SCAN+rVV10 gives LaAcCs₂TeS₃ in Pm, No. 6 (remark: doubtful) an electron band mass of 0.54 m_0.

r2SCAN predicts that Be3Cd3S5Se in P3m1 has an electron band mass of 0.31 m_0.

mBEEF gives MgSc2ZrN4 in I-42m an electron band mass of 1.62 m_0.

PBEsol gives LuLi₃Br₆ in R3, No. 146 (remark: doubtful) an electron band mass of 1.54 m_0.

mBJ predicts that Rb2MgCdAs2 in P-4m2 has an electron band mass of 0.22 m_0.

r2SCAN gives Zn₂SrCs₂SeS₃ in Cm, No. 8 an electron band mass of 0.30 m_0.

LDA gives AsSeCl in C2/m an electron band mass of 0.29 m_0.

PBEsol gives Cd3ZnTe4 in Pmm2 an electron band mass of 0.06 m_0.

SG4 predicts that PbBaF₄ in P4/mmm, No. 123 has an electron band mass of 0.53 m_0.

PBEsol gives ZnMgK₂F₆ in Fm-3m, No. 225 an electron band mass of 0.51 m_0.

MGGAC gives Cd2HgSTe2 in I-4m2 an electron band mass of 0.12 m_0.

r²SCAN+rVV10 gives Cd₂MgAs₂ in P-3m1, No. 164 (remark: doubtful) an electron band mass of 0.04 m_0.